Ba2 Pd1 Rh1 Zn6 in Fm-3m
functional: DFT (r2SCAN)
highest ν_NQR(Zn): 11.4 MHz

Br6 Li2 Sb1 Tl1 in R-3
functional: r2SCAN+rVV10
highest ν_NQR(Sb): 2.73 MHz
principal EFG component Vzz at the Br site: 21.3 ×10²¹ V/m²
asymmetry parameter of the electric field gradient at Br: 0.17
Br NQCC (absolute value): 159 MHz
highest ν_NQR(Br): 79.9 MHz